Q: What does ωB97X-D3(BJ) give for gaseous HCNH (name: iminomethyl radical)?
A: The stockholder (Hirshfeld) charge on the CH group is 0.06 e, the stockholder (Hirshfeld) charge on the NH group is -0.06 e, the Hirshfeld group spin population ρ_spin(CH) is 0.72 and the Hirshfeld group spin population ρ_spin(NH) is 0.28.